Computed values

## hydroxylated anatase TiO2(001), with 4.7 terminal OH per nm², intact adsorbed AlCl3, coverage 0.78 per nm²
r²SCAN on r²SCAN+rVV10 geometries results
remark: the real surface's full reconstruction is left out
E_vac(with adsorbate) − E_vac(without adsorbate): 0.74 eV

## Ga_i in amorphous Al3O3N, mean over the most stable site of each cell
HSE06 on r²SCAN geometries results
remark: not checked against measurements; a learned potential made the glass
(3+/+) defect level above the top of the valence band: 2.18 eV

## zircon-type ZrSiO4, N–F defect pair (N_O–F_O), charge +1, spin 1/2, about Cs symmetry, nucleus: Si with 3 O at 1.62 to 1.63 Å and 1 N at 1.74 Å, 1.74 Å from the atom with the most spin
hybrid DFT (HSE06) results
remark: the isotropic part lacks core polarization
²⁹Si isotropic hf coupling (A_xx + A_yy + A_zz)/3: 33.7 MHz
²⁹Si dipolar hyperfine coupling T (A∥ = a_iso + 2T): 1.01 MHz

## Os (P63/mmc, No. 194), C interstitial, in equilibrium with CH4 and H2 at 1 bar each, compound phases excluded
r²SCAN+rVV10 on rescaled r²SCAN geometries results
remark: the same calculation in r2SCAN missed its lab check on heats of solution
log₁₀ c_eq (dissolved C atoms per host atom, T = 100 °C): -49.5
log₁₀ c_eq (dissolved C atoms per host atom, T = 400 °C): -25.2
log₁₀ c_eq (dissolved C atoms per host atom, T = 800 °C): -13.7

## Ti2CN (I41/amd, No. 141), N-site Sb, ordered phase of the alloy
PBEsol on r²SCAN geometries results
remark: not checked against measurements
Sb impurity formation energy, referenced to bulk Sb and N2: 9.67 eV

## reaction Rh(EtCp)(CO)2* → Rh(CO)2* + (EtCp)* on Rh(111) precovered with 7.6 CO per nm², A = 1.57 nm²
rev-vdW-DF2 results
remark: this method missed its lab check on clean surfaces' barriers; any barrier to entering the layer is left out; only an estimate, as no saddle converged
transition-state energy relative to the gas-phase reactant: 0.03 eV

## bare monoclinic HfO2(-111), reaction MoCl5 → MoCl4* + Cl* (dissociative adsorption), 1.31 nm² cell
RPBE//r²SCAN+rVV10 results
remark: r2SCAN+rVV10 missed its lab check on barriers; the product has a lower form
reverse activation barrier E_a(rev): 0.22 eV

## gaseous TiCpMe, name: (cyclopentadienyl)(methyl)titanium
binary-encounter-Bethe (BEB) theory on G0W0 levels//ωB97X-D3(BJ) results
remark: not checked against measurements
total EI cross section (8 eV): 0.226 Å²
total EI cross section (10 eV): 1.01 Å²
total EI cross section (12 eV): 2.27 Å²
total EI cross section (15 eV): 4.67 Å²
total EI cross section (20 eV): 8.93 Å²
total EI cross section (30 eV): 14.9 Å²

## SiH2SiH2 adsorbed on the (010) surface of ScSi with mixed Sc/Si termination (lattice parameters c < a < b)
r²SCAN+rVV10//rev-vdW-DF2 results
remark: the same calculation in rev-vdW-DF2 missed its lab check
formation energy ΔE_f with respect to gaseous SiH4 and H2: -1.59 eV

## In-Ga-O in the amorphous phase (In:Ga at. ratio 1:2), In atom (bonded to 6 O at 2.08 to 2.25 Å), defect-free, melt-quenched sample 7
DFT (r2SCAN) results
remark: such values missed their lab check, which had only other elements; a learned potential made the glass; the sign means little, as η is near 1
nuclear quadrupole interaction constant C_Q(¹¹⁵In): -233 MHz
EFG tensor asymmetry: 0.93

## adsorbate-free Pd(111), Cl atom (in Cl3Si; bonded to Si, and to Pd of the surface) of reacted Si2Cl6 (split into Cl3Si (on Pd), 2 × Cl (on Pd) and ClSi (on Pd)), adsorbed at a surface density of 0.95 × 10¹⁴ per cm²
r²SCAN ΔSCF on r²SCAN+rVV10 geometries results
remark: its lab check passed, but had no case like this; other products may be lower
Cl 2p3/2 core-level binding energy relative to E_F (calibrated against one experimental peak): 198.19 eV

## the aqueous cleavage of the Si-N bond of Si(NH2)3-NH2 (a cluster model of silicon nitride) by F⁻, 1 further explicit water, etchant at 1 mol/L, associative path
PBE0-D3(BJ)/SMD//B3LYP-D4 results
remark: this method missed its lab check; with so few waters the barrier may be far off; ωB97M-V's Si-N barriers are far below those from measured etch rates
ΔG‡ at 25 °C (maximum rise in G from the reactants or any prior minimum): 64.4 kJ/mol
common logarithm of the transition-state theory (TST) rate per bond per second in 1 molar etchant at 25 °C: 1.5

## isolated slab with 6 metal-atom layers built from bulk P21/c HfO2 in the (001) orientation, 2×1, no adsorbates, 2 Dy_Hf + 1 V_O / 53 Å², dopants mid-film
r²SCAN+rVV10 results
remark: not checked against measurements; the k-mesh can miss a band edge; 4f levels left out
ionisation potential referenced to the higher of the two faces' vacuum levels: 7.41 eV
IP (surface with the lower vacuum level): 6.93 eV
EA (higher-vacuum-level surface): 3.81 eV
EA (lower-vacuum-level face): 3.33 eV
computed band-gap energy (counting any surface states): 3.60 eV

## gas-phase HBr activation by PtCl2(CO)2 through oxidative addition to yield PtHBrCl2(CO)2
transition-state theory with Eckart tunneling on r²SCAN-D4//ωB97X-D3(BJ) results
remark: the same calculation in ωB97M-V missed its lab check on rates; may be far slower at low pressure
log10(k_∞/cm³ molecule⁻¹ s⁻¹) at 100 °C: -35.3
log10(k_∞/cm³ molecule⁻¹ s⁻¹) at 200 °C: -30.6
log10(k_∞/cm³ molecule⁻¹ s⁻¹) at 300 °C: -27.6
log10(k_∞/cm³ molecule⁻¹ s⁻¹) at 400 °C: -25.5

## CF2 adsorbed at the bare (110) facet of IrO2, non-dissociative adsorption, θ = 0.83 nm⁻²
r²SCAN+rVV10 results
remark: the thin slab distorts; at best metastable, as a reacted form is lower in r2SCAN+rVV10
E_def,surf: 0.98 eV
adsorbate strain energy (distortion/interaction analysis): 0.11 eV
interaction energy of the strained adsorbate and surface in the distortion/interaction analysis: -4.86 eV
ΔE_c,nl on adsorption (nonlocal dispersion term): -0.26 eV
ΔZPVE upon adsorption: 0.12 eV
highest harmonic ν̃ of the adsorbate: 1113 cm-1

## hydrogen interstitial near the heterointerface of an amorphous HfO2 film on amorphous Al2O3, 1.9 Å deep in the amorphous Al2O3 measured from interface #1, number of bonds: 1 to O for charge +1 e, 2 to Al for charge -1 e
hybrid DFT (HSE06) results
remark: one site in one model
net spin magnetic moment in charge state -1: 0.00 μB
shortest bond distance from the H atom, to a neighbouring Al, charge state -1: 1.621 Å
IAO partial charge on H (charge state -1): -0.23 e

## gaseous Hf(CF3)(NMe2)3, name: tris(dimethylamido)(trifluoromethyl)hafnium
binary-encounter-Bethe (BEB) theory on Hartree-Fock orbitals with an ωB97M-V threshold results
remark: not checked against measurements
total EI cross section (70 eV): 30.2 Å²
total EI cross section (100 eV): 30.2 Å²
total EI cross section (200 eV): 25.0 Å²
total EI cross section (500 eV): 15.2 Å²
total EI cross section (1000 eV): 9.33 Å²

## IrAl (Pm-3m, No. 221), Li diffusion by exchange with a vacancy, on the Ir sublattice, in a pair with one Ir vacancy
DFT (r2SCAN) results
lithium Bader net charge in the minimum-energy state: 0.83 e
local magnetic moment on Li in the most stable configuration: 0 μB
ΔV_rel (ground state): -6.4 Å3
minimum Li-Al distance in the ground state: 2.55 Å
minimum Li-Ir distance in the ground state: 2.96 Å

## Zn2SnO4 (P4122) doped with 1.5×10^21 cm^-3 Zr on Zn sites (6.25% substitution), periodically repeated neutral dopants, site with 6 O neighbors and point symmetry 2, r2SCAN lattice constants of the pristine host, no SOC
DFT (r2SCAN) results
remark: the same calculation in HSE06 missed its lab check; another form is close in energy, and other methods may prefer it
Burstein–Moss shift of the undoped host at the same electron concentration in the rigid-band approximation: 1.912 eV
optical effective mass of the undoped host in the rigid-band approximation at the same electron concentration: 0.591 m₀
unscreened Drude plasma frequency of the pure host with equivalent rigid-band electron doping: 2.68 eV

## interface model 3 of SiO2 on Si(001), Si dangling bond (backed by three Si, a centre of the Pb family) near the interface, 0.9 Å into the Si from interface 1, total charge 0, reaction: Si-H + H2O → Si-OH + H2
hybrid DFT (HSE06) results
remark: one path at one site in one model; not checked against measurements
saddle-point energy measured from the neutral passivated site and a gas-phase H2O molecule at infinite separation: 1.57 eV
E_FS relative to isolated neutral passivated site + H2O(g): -0.19 eV

## otherwise H-terminated Si(001)-2×1, band of the rock of SiH3 bonded to Ge (2 modes per cell) at the reacting site after the step SiH3CH3(g) → SiH3* + CH3* (at the two atoms of one dimer (bare Si and bare Ge)), simulation cell of 2.4 nm²
rev-vdW-DF2 results
remark: the product may have lower forms
intensity-weighted ⟨ν̃_harm⟩: 486 cm-1

## antipolar orthorhombic (Pbca) HfO2 with Sc on 6.25% of the cation sites and H on 3.12% of the anion sites, stress-free, one quasi-random Hf30Sc2O62H2 cell
r²SCAN+rVV10 results
mean q_B(Sc): 2.11 e
mean q_B(Hf): 2.73 e
mean q_B(O): -1.36 e
mean q_B(H): -0.66 e

## Ga-Zn-O in the amorphous phase (Ga:Zn at. ratio 1:5), Zn atom (with a share of the trapped electrons; neighbours O at 1.97, 1.98 and 2.16 Å; nearest metal Zn at 2.48 Å; 1.66 Å from the defect) at an O vacancy holding one H (charge -1; as H on metal; the missing O was bonded to 4 Zn; nearest metals Zn at 1.6 Å, Zn at 1.7 Å, Zn at 1.7 Å, Zn at 2.2 Å and Zn at 3.5 Å)
HSE06 on r²SCAN geometries results
remark: such values missed their lab check; a learned potential made the glass; metals trap two of the electrons, and in HSE06 such forms are almost never as stable as charge +1
zinc-67 quadrupolar coupling C_Q: 21.0 MHz
EFG tensor asymmetry: 0.84

## aqueous-phase reaction SiH3-SiH3 + NH2O⁻ (Si–Si cleavage, Si cluster model), plus 3 explicit H2O, etchant conc. 1 M, proceeding associatively
LC-ωPBE-D3(BJ)/SMD//B3LYP-D4 results
remark: this method missed its lab check; no saddle was found, so a constrained structure stands in for it
activation free energy from the separated reactants to the first transition state (Si–O bond formation) at 25 °C: 27.1 kJ/mol